Al(111)/wz-Al0.67Sc0.33N(0001)/Al(111) heterostructure under short-circuit conditions, 8 cation planes thick, ordered alloy with zigzag chains of the rarer cation, fcc Al strained to fit the film, abrupt single-domain model, with 1/3 N added for each outermost cation at its top interface, polarized away from the top interface, planes counted from the interface that the polarization points away from by r²SCAN+rVV10 (remark: not checked against measurements; an electrode reconstructed) -> Bader charge averaged over the cations in cation plane 7 2.23 e, Bader charge averaged over the cations in cation plane 8 2.05 e
a shorted capacitor of wurtzite GaN (0001) between MoSi2(110) electrodes, 8 cation planes thick, tetragonal MoSi2 strained to fit the film, single domain, planes counted from the interface that the polarization points away from by r²SCAN+rVV10 (remark: not checked against measurements; the electrode is strained by up to 5.8%; an electrode reconstructed; an interface reacted) -> Bader charge averaged over the cations in cation plane 7 1.55 e, Bader charge averaged over the cations in cation plane 8 1.15 e
orthorhombic (Pca2_1) Hf0.5Zr0.5O2(001) ferroelectric capacitor with W(110) electrodes at zero bias, 8 cation planes thick, ordered alloy, bcc W strained to fit the film, abrupt single-domain model, polarization counted from cubic fluorite, with 1/2 H added for each outermost cation at its top interface, polarized toward the top interface, planes counted from the interface that the polarization points away from by r²SCAN+rVV10 (remark: not checked against measurements) -> Bader charge averaged over the cations in cation plane 7 2.66 e, Bader charge averaged over the cations in cation plane 8 2.35 e
short-circuited ZrN(111)/ZrO2(001)/ZrN(111) capacitor with a polar Pca2_1 film and Zr-terminated electrodes, t = 8 cation layers, B1 ZrN strain-matched to the film, abrupt monodomain model, P = 0 for cubic fluorite, P pointing from the first layer to the last by r²SCAN+rVV10 (remark: not checked against measurements; the electrode is strained by up to 6.2%) -> Bader charge averaged over the cations in cation plane 7 2.62 e, Bader charge averaged over the cations in cation plane 8 1.94 e
a shorted capacitor of tetragonal (P4mm) BaTiO3 (001) between Pd(001) electrodes, 16 cation planes thick, ending in TiO2 below and BaO above, fcc Pd strained to fit the film, abrupt single-domain model, polarized toward the top interface, planes counted from the interface that the polarization points away from by r²SCAN+rVV10 (remark: not checked against measurements) -> Bader charge averaged over the cations in cation plane 7 2.28 e, Bader charge averaged over the cations in cation plane 8 1.56 e, Bader charge averaged over the cations in cation plane 9 2.28 e, Bader charge averaged over the cations in cation plane 10 1.56 e, Bader charge averaged over the cations in cation plane 11 2.29 e, Bader charge averaged over the cations in cation plane 12 1.56 e
short-circuited Cu(001)/PbTiO3(001)/Cu(001) capacitor with a tetragonal P4mm film, 17 cation planes thick, ending in PbO, fcc Cu strained to fit the film, abrupt single-domain model, planes counted from the interface that the polarization points away from by r²SCAN+rVV10 (remark: not checked against measurements; the electrode is strained by up to 8.7%) -> Bader charge averaged over the cations in cation plane 7 1.43 e, Bader charge averaged over the cations in cation plane 8 2.31 e, Bader charge averaged over the cations in cation plane 9 1.43 e, Bader charge averaged over the cations in cation plane 10 2.31 e, Bader charge averaged over the cations in cation plane 11 1.43 e, Bader charge averaged over the cations in cation plane 12 2.31 e
a shorted capacitor of tetragonal (P4mm) PbTiO3 (001) between Pt(001) electrodes, 17 cation planes thick, ending in TiO2, at -2% biaxial strain, fcc Pt strained to fit the film, abrupt single-domain model, planes counted from the interface that the polarization points away from by r²SCAN+rVV10 (remark: not checked against measurements) -> Bader charge averaged over the cations in cation plane 7 2.27 e, Bader charge averaged over the cations in cation plane 8 1.42 e, Bader charge averaged over the cations in cation plane 9 2.27 e, Bader charge averaged over the cations in cation plane 10 1.42 e, Bader charge averaged over the cations in cation plane 11 2.27 e, Bader charge averaged over the cations in cation plane 12 1.42 e
a shorted capacitor of wurtzite AlN (0001) between Re(0001) electrodes, 8 cation planes thick, hcp Re strained to fit the film, abrupt single-domain model, planes counted from the interface that the polarization points away from by r²SCAN+rVV10 (remark: not checked against measurements) -> Bader charge averaged over the cations in cation plane 7 2.39 e, Bader charge averaged over the cations in cation plane 8 2.28 e
a shorted capacitor of wurtzite AlN (0001) between Ta(110) electrodes, 8 cation planes thick, bcc Ta strained to fit the film, abrupt single-domain model, planes counted from the interface that the polarization points away from by r²SCAN+rVV10 (remark: not checked against measurements) -> Bader charge averaged over the cations in cation plane 7 2.39 e, Bader charge averaged over the cations in cation plane 8 1.89 e
a shorted capacitor of tetragonal (P4mm) BaTiO3 (001) between Ag(001) electrodes, 17 cation planes thick, ending in BaO, fcc Ag strained to fit the film, abrupt single-domain model, planes counted from the interface that the polarization points away from by r²SCAN+rVV10 (remark: not checked against measurements) -> Bader charge averaged over the cations in cation plane 7 1.56 e, Bader charge averaged over the cations in cation plane 8 2.30 e, Bader charge averaged over the cations in cation plane 9 1.56 e, Bader charge averaged over the cations in cation plane 10 2.30 e, Bader charge averaged over the cations in cation plane 11 1.56 e, Bader charge averaged over the cations in cation plane 12 2.30 e
Al(110)/wz-AlN(0001)/Al(110) heterostructure under short-circuit conditions, 8-cation-layer monodomain film, abrupt interfaces, face-centered cubic aluminum strained to match, polarization pointing from the first layer to the last by r²SCAN+rVV10 (remark: not checked against measurements) -> Bader charge averaged over the cations in cation plane 7 2.39 e, Bader charge averaged over the cations in cation plane 8 2.15 e
short-circuited TaN(111)/HfO2(001)/TaN(111) capacitor with a polar Pca2_1 film and N-terminated electrodes, t = 8 cation layers, B1 TaN strain-matched to the film, abrupt monodomain model, P = 0 for cubic fluorite, P pointing from the first layer to the last by r²SCAN+rVV10 (remark: not checked against measurements; an electrode reconstructed) -> Bader charge averaged over the cations in cation plane 7 2.65 e, Bader charge averaged over the cations in cation plane 8 2.55 e
short-circuited TiN(111)/Hf0.5Zr0.5O2(001)/TiN(111) capacitor with a polar Pca2_1 film and Ti-terminated electrodes, 8 cation planes thick, ordered alloy, rock-salt TiN strained to fit the film, abrupt single-domain model, polarization counted from cubic fluorite, with 1/2 O added for each outermost cation at its top interface, polarized toward the top interface, planes counted from the interface that the polarization points away from by r²SCAN+rVV10 (remark: not checked against measurements) -> Bader charge averaged over the cations in cation plane 7 2.60 e, Bader charge averaged over the cations in cation plane 8 2.22 e
short-circuited RhAl(001)/Al0.67Sc0.33N(0001)/RhAl(001) capacitor with a wurtzite film and Rh-terminated electrodes, 8 cation planes thick, ordered alloy with zigzag chains of the rarer cation, CsCl-type RhAl strained to fit the film, abrupt single-domain model, planes counted from the interface that the polarization points away from by r²SCAN+rVV10 (remark: not checked against measurements; the electrode is strained by up to 5.3%) -> Bader charge averaged over the cations in cation plane 7 2.22 e, Bader charge averaged over the cations in cation plane 8 2.14 e
short-circuited NbN(111)/HfO2(001)/NbN(111) capacitor with a polar Pca2_1 film and N-terminated electrodes, t = 8 cation layers, B1 NbN strain-matched to the film, abrupt monodomain model, P = 0 for cubic fluorite, P pointing from the first layer to the last by r²SCAN+rVV10 (remark: not checked against measurements; an electrode reconstructed) -> Bader charge averaged over the cations in cation plane 7 2.65 e, Bader charge averaged over the cations in cation plane 8 2.58 e
Pt(111)/wz-Al0.67Sc0.33N(0001)/Pt(111) heterostructure under short-circuit conditions, 12-cation-layer monodomain film, minority cations ordered in zigzag chains, sharp interfaces, fcc Pt electrodes strained to the film lattice, layer index increasing in the direction of the polarization by r²SCAN+rVV10 (remark: not checked against measurements) -> Bader charge averaged over the cations in cation plane 7 2.23 e, Bader charge averaged over the cations in cation plane 8 2.23 e, Bader charge averaged over the cations in cation plane 9 2.23 e, Bader charge averaged over the cations in cation plane 10 2.23 e, Bader charge averaged over the cations in cation plane 11 2.23 e, Bader charge averaged over the cations in cation plane 12 2.19 e
short-circuited metal-ferroelectric-metal capacitor with (001)-oriented Pca21 ZrO2 and RuAl(110) electrodes, single-domain ferroelectric 8 cation planes thick, misfit taken up by straining CsCl-type RuAl, abrupt interfaces, taking P = 0 for cubic fluorite, P directed from plane 1 toward the opposite interface by r²SCAN+rVV10 (remark: not checked against measurements) -> Bader charge averaged over the cations in cation plane 7 2.68 e, Bader charge averaged over the cations in cation plane 8 2.35 e
a shorted capacitor of wurtzite Al0.67Sc0.33N (0001) between Rh(111) electrodes, 8 cation planes thick, ordered alloy with zigzag chains of the rarer cation, fcc Rh strained to fit the film, abrupt single-domain model, planes counted from the interface that the polarization points away from by r²SCAN+rVV10 (remark: not checked against measurements) -> Bader charge averaged over the cations in cation plane 7 2.22 e, Bader charge averaged over the cations in cation plane 8 2.15 e
short-circuited RuO2(100)/HfO2(001)/RuO2(100) capacitor with a polar Pca2_1 film and O-terminated electrodes, 8 cation planes thick, rutile RuO2 strained to fit the film, abrupt single-domain model, polarization counted from cubic fluorite, planes counted from the interface that the polarization points away from by r²SCAN+rVV10 (remark: not checked against measurements; an electrode reconstructed) -> Bader charge averaged over the cations in cation plane 7 2.65 e, Bader charge averaged over the cations in cation plane 8 2.61 e
orthorhombic (Pca2_1) Hf0.5Zr0.5O2(001) ferroelectric capacitor with Mo(110) electrodes at zero bias, 8 cation planes thick, ordered alloy, bcc Mo strained to fit the film, abrupt single-domain model, polarization counted from cubic fluorite, with 1/2 O added for each outermost cation at its top interface, polarized toward the top interface, planes counted from the interface that the polarization points away from by r²SCAN+rVV10 (remark: not checked against measurements) -> Bader charge averaged over the cations in cation plane 7 2.66 e, Bader charge averaged over the cations in cation plane 8 2.45 e
SrRuO3/t-PbTiO3 (P4mm)/SrRuO3 (001) junction with SrO-terminated electrodes at zero bias (short circuit), 17 cation planes thick, ending in TiO2, cubic perovskite SrRuO3 strained to fit the film, abrupt single-domain model, with Al in place of all the outermost cations at its top interface, polarized toward the top interface, reached by spontaneous reversal from the opposite polarity, planes counted from the interface that the polarization points away from by r²SCAN+rVV10 (remark: not checked against measurements) -> Bader charge averaged over the cations in cation plane 7 2.30 e, Bader charge averaged over the cations in cation plane 8 1.43 e, Bader charge averaged over the cations in cation plane 9 2.30 e, Bader charge averaged over the cations in cation plane 10 1.43 e, Bader charge averaged over the cations in cation plane 11 2.30 e, Bader charge averaged over the cations in cation plane 12 1.43 e
Ni(111)/wz-Al0.75Sc0.25N(0001)/Ni(111) heterostructure under short-circuit conditions, 8-cation-layer monodomain film, minority cations ordered in zigzag chains, sharp interfaces, fcc Ni electrodes strained to the film lattice, layer index increasing in the direction of the polarization by r²SCAN+rVV10 (remark: not checked against measurements) -> Bader charge averaged over the cations in cation plane 7 2.26 e, Bader charge averaged over the cations in cation plane 8 2.17 e
short-circuited metal-ferroelectric-metal capacitor with (001)-oriented Pca21 ZrO2 and WSi2(110) electrodes, 8 cation planes thick, tetragonal WSi2 strained to fit the film, abrupt single-domain model, polarization counted from cubic fluorite, planes counted from the interface that the polarization points away from by r²SCAN+rVV10 (remark: not checked against measurements; the electrode is strained by up to 7.2%) -> Bader charge averaged over the cations in cation plane 7 2.68 e, Bader charge averaged over the cations in cation plane 8 2.39 e
orthorhombic (Pca2_1) ZrO2(001) ferroelectric capacitor with Ti(0001) electrodes at zero bias, 8 cation planes thick, hcp Ti strained to fit the film, abrupt single-domain model, polarization counted from cubic fluorite, planes counted from the interface that the polarization points away from by r²SCAN+rVV10 (remark: not checked against measurements; the film became distorted at an interface) -> Bader charge averaged over the cations in cation plane 7 2.54 e, Bader charge averaged over the cations in cation plane 8 1.98 e
short-circuited NiSi2(111)/GaN(0001)/NiSi2(111) capacitor with a wurtzite film and Si-terminated electrodes, 8 cation planes thick, fluorite-type NiSi2 strained to fit the film, abrupt single-domain model, planes counted from the interface that the polarization points away from by r²SCAN+rVV10 (remark: not checked against measurements) -> Bader charge averaged over the cations in cation plane 7 1.62 e, Bader charge averaged over the cations in cation plane 8 1.31 e
wurtzite AlN(0001) capacitor with shorted CoSi2(110) electrodes, 8 cation planes thick, fluorite-type CoSi2 strained to fit the film, abrupt single-domain model, planes counted from the interface that the polarization points away from by r²SCAN+rVV10 (remark: not checked against measurements) -> Bader charge averaged over the cations in cation plane 7 2.40 e, Bader charge averaged over the cations in cation plane 8 2.28 e
shorted MIM structure with TiN(001) plates and a (001)-oriented P4mm BaTiO3 insulator, 16 cation planes thick, ending in TiO2 below and BaO above, rock-salt TiN strained to fit the film, abrupt single-domain model, polarized away from the top interface, planes counted from the interface that the polarization points away from by r²SCAN+rVV10 (remark: not checked against measurements; the electrode is strained by up to 6.1%) -> Bader charge averaged over the cations in cation plane 7 1.56 e, Bader charge averaged over the cations in cation plane 8 2.27 e, Bader charge averaged over the cations in cation plane 9 1.56 e, Bader charge averaged over the cations in cation plane 10 2.28 e, Bader charge averaged over the cations in cation plane 11 1.56 e, Bader charge averaged over the cations in cation plane 12 2.28 e
short-circuited VN(111)/ZrO2(001)/VN(111) capacitor with a polar Pca2_1 film and N-terminated electrodes, t = 8 cation layers, B1 VN strain-matched to the film, abrupt monodomain model, P = 0 for cubic fluorite, P pointing from the first layer to the last by r²SCAN+rVV10 (remark: not checked against measurements; the electrode is strained by up to 5.0%; an electrode reconstructed) -> Bader charge averaged over the cations in cation plane 7 2.68 e, Bader charge averaged over the cations in cation plane 8 2.59 e
a shorted capacitor of tetragonal (P4mm) PbZr0.5Ti0.5O3 (001) between Ag(001) electrodes, 17 cation planes thick, ending in (Zr,Ti)O2, ordered alloy, fcc Ag strained to fit the film, abrupt single-domain model, planes counted from the interface that the polarization points away from by r²SCAN+rVV10 (remark: not checked against measurements) -> Bader charge averaged over the cations in cation plane 7 2.46 e, Bader charge averaged over the cations in cation plane 8 1.40 e, Bader charge averaged over the cations in cation plane 9 2.46 e, Bader charge averaged over the cations in cation plane 10 1.40 e, Bader charge averaged over the cations in cation plane 11 2.46 e, Bader charge averaged over the cations in cation plane 12 1.40 e
metal-ferroelectric-metal stack of (001)-oriented Pca2_1 Hf0.5Zr0.5O2 and Si-terminated CoSi2(001) at zero bias, 8 cation planes thick, ordered alloy, fluorite-type CoSi2 strained to fit the film, abrupt single-domain model, polarization counted from cubic fluorite, with 1 O removed for each outermost cation at its top interface, polarized toward the top interface, planes counted from the interface that the polarization points away from by r²SCAN+rVV10 (remark: not checked against measurements; the electrode is strained by up to 5.1%) -> Bader charge averaged over the cations in cation plane 7 2.64 e, Bader charge averaged over the cations in cation plane 8 2.02 e
short-circuited Pt(001)/BaTiO3(001)/Pt(001) capacitor with a tetragonal P4mm film, 16 cation planes thick, ending in TiO2 below and BaO above, fcc Pt strained to fit the film, abrupt single-domain model, polarized toward the top interface, reached by spontaneous reversal from the opposite polarity, planes counted from the interface that the polarization points away from by r²SCAN+rVV10 (remark: not checked against measurements) -> Bader charge averaged over the cations in cation plane 7 2.28 e, Bader charge averaged over the cations in cation plane 8 1.56 e, Bader charge averaged over the cations in cation plane 9 2.28 e, Bader charge averaged over the cations in cation plane 10 1.56 e, Bader charge averaged over the cations in cation plane 11 2.28 e, Bader charge averaged over the cations in cation plane 12 1.56 e
a shorted capacitor of polar (Pca21) HfO2 (001) between Hf(0001) electrodes, 8 cation planes thick, hcp Hf strained to fit the film, abrupt single-domain model, polarization counted from cubic fluorite, planes counted from the interface that the polarization points away from by r²SCAN+rVV10 (remark: not checked against measurements; the electrode is strained by up to 5.6%) -> Bader charge averaged over the cations in cation plane 7 2.65 e, Bader charge averaged over the cations in cation plane 8 2.03 e